Calculated properties

Compound	Symmetry	Method	Remark	ΔE_mix vs. C2 Si6CGe5 and C2 Si6CSn5 [meV/atom]
monoclinic C1 Ge2 Si6 Sn3	C2	rSCAN	doubtful: it includes the strain energy of another functional's geometry	57.30